Calculated properties

PBEsol predicts that Pt2TiLaGe2 (P-3m1) has an energy of formation of -0.98 eV per atom.
PET-OMAD-S (machine-learned potential) predicts that PdLaP (P63/mmc) has an energy of formation of -1.38 eV per atom.
PET-OMat-S (machine-learned potential) gives Ir6AgRh (P4/mmm) an energy of formation of 0.21 eV per atom.
r2SCAN predicts that Ni4Pt3PdFe6 (P1) has an energy of formation of -0.15 eV per atom.
rSCAN gives BiSbO4 (Cmc21) (remark: doubtful: it includes the strain energy of another functional's geometry) an energy of formation of -1.54 eV per atom.
PBEsol predicts that Ga7NAs6 (R3m) has an energy of formation of -0.21 eV per atom.
vdW-DF-cx gives MnIr5V2 (Amm2) (remark: doubtful: it includes the strain energy of another functional's geometry) an energy of formation of -0.45 eV per atom.
HSE06 predicts that SrBa3Si2O8 (Amm2) has an energy of formation of -2.80 eV per atom.
r2SCAN predicts that CrAs2 (Pnn2) has an energy of formation of -0.28 eV per atom.
PET-OMAD-S (machine-learned potential) predicts that Be2Cd3Se5 (Imm2) has an energy of formation of -0.62 eV per atom.
MACE-MPA-0 (machine-learned potential) gives Li2CdIn (F-43m) an energy of formation of -0.30 eV per atom.
LDA predicts that Sn8PdNi (C222) (remark: doubtful: it includes the strain energy of another functional's geometry) has an energy of formation of -0.16 eV per atom.
HSE06 gives AlV2 (Fmmm) an energy of formation of -0.23 eV per atom.
rev-vdW-DF2 predicts that HfSbS4 (C2/m) has an energy of formation of -0.97 eV per atom.
r2SCAN predicts that Ti6Ta (I4/mmm) has an energy of formation of 0.12 eV per atom.
r2SCAN predicts that Ni4VHf (Pmmn) has an energy of formation of -0.29 eV per atom.
PBEsol predicts that Mn2La2O5 (Pbam) has an energy of formation of -2.57 eV per atom.
PBEsol gives AlCo8Ti3 (P3m1) an energy of formation of -0.36 eV per atom.
MACE-MPA-0 (machine-learned potential) predicts that Sc4SbS3 (I4/mmm) has an energy of formation of -1.54 eV per atom.
r2SCAN predicts that Ga3AlP2As2 (R3m) has an energy of formation of -0.52 eV per atom.
SG4 predicts that CdLi2SiTe4 (P1) (remark: doubtful: it includes the strain energy of another functional's geometry) has an energy of formation of -0.39 eV per atom.
PBEsol predicts that Hg2V (I4/mmm) has an energy of formation of 0.26 eV per atom.
PBEsol gives Cd3PbTe4 (Pm-3m) an energy of formation of -0.26 eV per atom.
r2SCAN predicts that Cu3Pd2 (I4/mmm) has an energy of formation of -0.12 eV per atom.
SevenNet-l3i5 (machine-learned potential) predicts that Mo9TiTa2 (Immm) has an energy of formation of -0.15 eV per atom.
rev-vdW-DF2 predicts that Ga2Au2S3Se (R3m) has an energy of formation of -0.16 eV per atom.
PET-OMat-S (machine-learned potential) gives SnHgCu2S4 (Ama2) an energy of formation of -0.24 eV per atom.
r2SCAN gives NbTi2N3 (Immm) an energy of formation of -1.71 eV per atom.
r2SCAN predicts that In3AgNd (I4mm) (remark: doubtful: it includes the strain energy of another functional's geometry) has an energy of formation of -0.42 eV per atom.
LDA predicts that CH3N3O2S (P-1) (remark: doubtful: it includes the strain energy of another functional's geometry) has an energy of formation of -0.39 eV per atom.
When Cu2ZnSnSe4 (I-4) is measured, the formation enthalpy is -391.91 kJ/mol (298 K, calorimetry from elements). SG4 gives Cu2ZnSnSe4 (I-42m) an energy of formation of -0.34 eV per atom.
r2SCAN gives W4MgCaO10 (Amm2) an energy of formation of -2.08 eV per atom.